Computed values

crystal & space group & functional & result \\
\hline
Na$_3$CeSm$_2$S$_6$ & C2/m, monoclinic & r²SCAN & electron density of states mass 1.1 m_e; effective density of conduction states at 300 K 2.7e+19 per cm³; distance to the next conduction band of its spin 0.17 eV; distance to the conduction bottom of the other spin 0.06 eV; hole density of states mass 21 m_e; effective density of valence states at 300 K 2.4e+21 per cm³ \\
CsRbGeSeS$_2$ & C2/m, monoclinic & r²SCAN+rVV10 & electron density of states mass 1.6 m_e; effective density of conduction states at 300 K 5e+19 per cm³; distance to the next conduction band 0.58 eV; hole mass 1.7 m_e; hole density of states mass 2.0 m_e; effective density of valence states at 300 K 7.2e+19 per cm³ \\